Simulation summary

When a Ni interstitial defect in c-Si (neutral charge state) is calculated with HSE06 (remark: rough, as an atom is too loosely held to be harmonic), the on-site spring constant k_min of nickel in the most compliant direction is 0.7 eV/Å², the on-site force constant of Ni along the intermediate principal axis is 7.8 eV/Å² and the maximum principal value of the onsite force-constant tensor Φii of the nickel atom is 7.8 eV/Å². When a Zn atom (bonded to 4 O; 3.56 Å from the defect) at interstitial H (charge -1; as H on metal; nearest metals Ga at 1.7 Å, In at 2.0 Å, In at 2.4 Å, In at 3.2 Å and Ga at 3.4 Å) in low-density non-crystalline InGaZnO4 (mass density 4.75 g/cm³) is calculated with LAK on r²SCAN geometries (remark: such values missed their lab check; a learned potential made the glass; usually not the lowest form at this charge), the zinc-67 quadrupolar coupling C_Q is 22.3 MHz. When Sc incorporated on the Ge sublattice in GeSi3 in P-4m2, #115 (ordered phase of the alloy) is calculated with r²SCAN (remark: may be far off, from a poor partition), the Bader charge on Sc for defect charge state q = +1 is 1.51 e, the Bader charge on Sc for defect charge state q = 0 is 1.51 e and the Bader charge on Sc for defect charge state q = -1 is 1.52 e. We ran LAK + defect scattering theory on Cl incorporated on the Si sublattice in Rh2Si in Pnma, #62 (remark: not checked against measurements) and found that its Tr(Δρ0)/(3c) (c → 0) is 49.1 μΩ cm per at.%. When the third transition state in the aqueous cleavage of the Si-Sn bond of SiH3-SnH3 (a cluster model of SiGeSn) by OH⁻ (3 further explicit waters, etchant at 1 mol/L, associative path; at this point: H transfer) is calculated with B3LYP-D4/C-PCM, the internuclear distance of the scissile Si–Sn bond to the leaving group is 4.334 Å and the imaginary frequency magnitude is 1094 cm^-1. When Mo incorporated on the In sublattice in In3AlAs4 in P-43m, #215 (ordered phase of the alloy) is calculated with HSE06 (remark: spin-orbit coupling matters here, and is left out; less sure for a partly filled d or f shell), the transition level ε(+/0) measured from the VBM is 0.83 eV and the transition level ε(+/0) measured down from the CBM is 0.21 eV. When splitting of chemisorbed MoO2I2 into adsorbed MoOI2 and an oxygen adatom on Si-terminated Mo5Si3(110) is calculated with harmonic transition-state theory on r²SCAN+rVV10//rev-vdW-DF2 (remark: the same calculation in rev-vdW-DF2 missed its lab check on barriers; it probably has a faster way to split), the log10 of the rate constant of the forward reaction in s⁻¹ at 200 °C is 9.3, the log10 of the rate constant of the forward reaction in s⁻¹ at 300 °C is 9.9, the log10 of the rate constant of the forward reaction in s⁻¹ at 400 °C is 10.2, the log10(k_rev/s⁻¹) at 300 °C, per site at unit coverages is -0.2 and the log10 of the reactive sticking probability at 300 °C is 0.0. We ran B2GP-PLYP-D3(BJ)//ωB97X-D3(BJ) on gaseous ZnMe2(NCMe) (name: (acetonitrile)dimethylzinc) (remark: not checked against measurements; the ion is at best metastable) and found that its vertical detachment energy (VDE) of the anion is 1.24 eV. We ran LAK on r²SCAN geometries on the nearest metal to an H on metal at an O vacancy holding one H (charge +1) in amorphous In-Ga-Zn oxide (In:Ga:Zn = 1:1:4) (remark: such values missed their lab check; a learned potential made the glass; some sites include a lasting rearrangement of the glass) and found that its largest absolute ⁷¹Ga NQCC (C_Q) across 5 sites where that atom is Ga is 31.1 MHz and its 1σ site-to-site scatter of the unsigned ⁷¹Ga quadrupole coupling C_Q (e²qQ/h) for 5 sites where the atom in question is Ga is 8.1 MHz. We ran r²SCAN on a pair made of a H interstitial defect and La incorporated on the Hf sublattice in m-HfO2 (N↑ − N↓ equivalent to 1 μB at q = -1 and 0 μB at q = -2, higher-lying local minimum at q = -1) (remark: one charge is never the lowest (negative U); this method missed its lab check) and found that its transition level ε(-/2-) measured from the VBM is 1.79 eV and its transition level ε(-/2-) measured down from the CBM is 2.80 eV. We ran PBE0-D3(BJ)/SMD//B3LYP-D4 with no outer waters on the aqueous conversion of [Fe(C3H4N2)(H2O)5]²⁺ (octahedral, quintet, ligand bound by 1 ring N, protonated at ring N) to [Fe(C3H4N2)(H2O)4]²⁺ (trigonal bipyramidal, quintet, ligand bound by 1 ring N, protonated at ring N) (balanced by liquid water; ligand, in any protonation state: pyrazole) (remark: not checked against measurements) and found that its ΔG°(25 °C) is 10.3 kJ mol⁻¹. When La2Zn5Pb in Cmcm (r2SCAN structure, axes a < c < b) is calculated with HSE06 + Boltzmann transport with a constant relaxation time (remark: the same calculation in r2SCAN missed its lab check on Hall coefficients for a constant mean free path; a component's sign depends on the scattering that is assumed; so anisotropic that a polycrystal's value can lie far from the mean), the ordinary Hall effect (OHE) coefficient in a weak a-axis magnetic field at 295 K (negative for electrons) is -8.23 ×10⁻¹⁰ m³/C, the 295 K ordinary Hall coeff. (low field, B along b, − for electrons, + for holes) is 1.39 ×10⁻¹⁰ m³/C, the ordinary Hall coefficient R0 in the low-field limit (T = 295 K, H ∥ c, negative for electrons) is 6.96 ×10⁻¹⁰ m³/C and the ordinary RH at 295 K (low-field limit, directional average, negative if electron-like) is 0.041 ×10⁻¹⁰ m³/C.